Compound & System & Method & Remark & Result \\
\hline
antipolar orthorhombic (Pbca) Hf0.5Zr0.5O2 with La on 6.25% of the cation sites and compensating vacancies on 1.56% of the O sites & clamped to the polar phase's (111) plane at -1% biaxial strain, in its own lowest orientation, one quasi-random Hf15Zr15La2O63 cell & r2SCAN+rVV10 & - & mean Bader charge of La 2.13 e; mean Bader charge of Hf 2.72 e; mean Bader charge of Zr 2.68 e; mean Bader charge of O -1.35 e \\
polar orthorhombic (Pca21) HfO2 with La on 6.25% of the cation sites, Ce on 3.12% of the cation sites and compensating vacancies on 1.56% of the O sites & stress-free, one quasi-random Hf29La2CeO63 cell & r2SCAN+rVV10 & - & mean Bader charge of La 2.13 e; mean Bader charge of Hf 2.72 e; mean Bader charge of Ce 2.41 e; mean Bader charge of O -1.36 e \\
tetragonal P42/nmc phase of Hf$_{0.5}$Zr$_{0.5}$O$_{2}$ with La (6.25% of cation sites) and Ti (3.12% of cation sites), charge-balanced by vacancies on 1.56% of the O sublattice & stress-free, one quasi-random Zr15Hf14La2TiO63 cell & r2SCAN+rVV10 & - & mean Bader charge of La 2.15 e; mean Bader charge of Hf 2.73 e; mean Bader charge of Zr 2.69 e; mean Bader charge of Ti 2.30 e; mean Bader charge of O -1.35 e \\
P21/c ZrO$_{2}$ with 6.25% of the cations replaced by La and 6.25% by Ta & stress-free, one quasi-random Zr28La2Ta2O64 cell & r2SCAN+rVV10 & - & mean Bader charge of La 2.14 e; mean Bader charge of Zr 2.68 e; mean Bader charge of Ta 3.03 e; mean Bader charge of O -1.33 e \\
tetragonal (P42/nmc) phase of Hf$_{0.75}$Zr$_{0.25}$O$_{2}$ doped with La on 12.5% of cation sites, with 3.12% of the O sites vacant for charge compensation & stress-free, one quasi-random Hf21Zr7La4O62 cell & r2SCAN+rVV10 & the tetragonal cell is distorted, and is tetragonal only on average; nearer to cubic than to tetragonal & mean Bader charge of La 2.15 e; mean Bader charge of Hf 2.73 e; mean Bader charge of Zr 2.69 e; mean Bader charge of O -1.37 e \\
La/Ta co-doped tetragonal Hf$_{0.5}$Zr$_{0.5}$O$_{2}$ (P42/nmc) with 6.25% La and 6.25% Ta on the cation sites & clamped to the polar phase's (001) plane at 0% biaxial strain, in its own lowest orientation, one quasi-random Hf14Zr14La2Ta2O64 cell & r2SCAN+rVV10 & the tetragonal cell is distorted, and is tetragonal only on average & mean Bader charge of La 2.16 e; mean Bader charge of Hf 2.73 e; mean Bader charge of Zr 2.69 e; mean Bader charge of Ta 3.01 e; mean Bader charge of O -1.35 e \\
P21/c ZrO$_{2}$ with 6.25% of the cations replaced by La and 6.25% by Ta & clamped to the polar phase's (001) plane at 0% biaxial strain, in its own lowest orientation, one quasi-random Zr28La2Ta2O64 cell & r2SCAN+rVV10 & - & mean Bader charge of La 2.14 e; mean Bader charge of Zr 2.68 e; mean Bader charge of Ta 3.03 e; mean Bader charge of O -1.33 e \\
monoclinic (P21/c) Hf0.5Zr0.5O2 with La on 12.5% of the cation sites, Ge on 6.25% of the cation sites and compensating vacancies on 3.12% of the O sites & stress-free, one quasi-random Hf13Zr13La4Ge2O62 cell & r2SCAN+rVV10 & - & mean Bader charge of La 2.15 e; mean Bader charge of Hf 2.71 e; mean Bader charge of Zr 2.67 e; mean Bader charge of Ge 2.49 e; mean Bader charge of O -1.35 e \\
monoclinic (P21/c) Hf$_{0.5}$Zr$_{0.5}$O$_{2}$ where La and Ga occupy 6.25% and 6.25% of the cation sites and compensating vacancies occupy 3.12% of the O sites & stress-free, one quasi-random Hf14Zr14La2Ga2O62 cell & r2SCAN+rVV10 & - & mean Bader charge of La 2.15 e; mean Bader charge of Hf 2.71 e; mean Bader charge of Zr 2.68 e; mean Bader charge of Ga 1.99 e; mean Bader charge of O -1.35 e \\
tetragonal (P42/nmc) phase of ZrO$_{2}$ doped with La on 6.25% of cation sites, with 1.56% of the O sites vacant for charge compensation & clamped to the polar phase's (001) plane at 0% biaxial strain, in its own lowest orientation, one quasi-random Zr30La2O63 cell & r2SCAN+rVV10 & - & mean Bader charge of La 2.15 e; mean Bader charge of Zr 2.69 e; mean Bader charge of O -1.35 e \\
tetragonal (P42/nmc) phase of HfO$_{2}$ doped with La on 12.5% of cation sites, with 3.12% of the O sites vacant for charge compensation & clamped to the polar phase's (001) plane at -2% biaxial strain, in its own lowest orientation, one quasi-random Hf28La4O62 cell & r2SCAN+rVV10 & the tetragonal cell is distorted, and is tetragonal only on average & mean Bader charge of La 2.14 e; mean Bader charge of Hf 2.72 e; mean Bader charge of O -1.37 e \\
tetragonal P42/nmc phase of ZrO$_{2}$ with La (6.25% of cation sites) and Ce (3.12% of cation sites), charge-balanced by vacancies on 1.56% of the O sublattice & stress-free, one quasi-random Zr29La2CeO63 cell & r2SCAN+rVV10 & - & mean Bader charge of La 2.15 e; mean Bader charge of Zr 2.69 e; mean Bader charge of Ce 2.42 e; mean Bader charge of O -1.34 e \\